hexagonal lead iodide (PbI2) (space group P63mc), nanosheet, 3 layers thick by RPBE+D3 → ionization energy 5.86 eV
Mo2SeTe3 (space group P-3m1), Bi substituting for Te (site 1 of 3), 5.56% Bi by rev-vdW-DF2 → lattice constant a 3.479 Å, lattice constant c 27.58 Å, mean distance from the doped site to its 3 nearest neighbours 2.891 Å, change in volume per atom 0.046 %
Al2SeS (space group P-6m2), I substituting for S, 1 in 18 by PBE+D3(BJ) → lattice constant a 3.649 Å, lattice constant c 16.10 Å, mean distance from the doped site to its 3 nearest neighbours 2.767 Å, change in volume per atom 0.726 %
(100) orthorhombic intermetallic Ni3Fe surface (space group Pmmn), 4.0 Å thick layer by EAM (force field) → surface energy 1.57 J/m2
hexagonal intermetallic CrSn2 (space group P6422) by GGA-PBEsol → calculated band gap 0.00 eV
(11-20) rhombohedral ordered GaP0.2As0.8 surface (space group R3m), 8.1 Å thick layer by r²SCAN+D3(BJ)-ATM (remark: doubtful: it includes the strain energy of another functional's geometry) → surface energy 0.83 J/m2
monoclinic scandium aluminum indium nitride Sc4AlInN6 (space group C2), N-site Si (Si(N)) (site 1 of 3), substitution level 1/24 by GGA-PBE → net spin moment of the cell 0.999 μB, largest spin moment on one atom 0.174 μB
(100) orthorhombic nickel cobalt silicide NiCo2Si6 surface (space group Immm), 3.8 Å thick layer by LDA → density of states within about 0.2 eV of the Fermi level 0.539 states/eV per atom
cubic intermetallic FeTi (space group Pm-3m), neutral Fe vacancy (V(Fe)), 32-atom host supercell by PW91 → density of states within about 0.4 eV of the Fermi level 0.413 states/eV per atom
orthorhombic intermetallic CoNi2Al2 (space group Imm2) by SevenNet-0 (machine-learned potential) (remark: doubtful: it relaxed to a cell whose proportions differ from the given one's by over 8%) → bulk modulus 179 GPa
YSc5N6 (space group P-3m1), neutral Sc vacancy (site 2 of 3), 36-atom cell by LDA (remark: doubtful) → density of states within about 0.4 eV of the Fermi level 0.281 states/eV per atom
gallium selenide (GaSe), Se-site I (I(Se)) in a sheet, substitution level 1/18 by r²SCAN (remark: doubtful) → work function 3.74 eV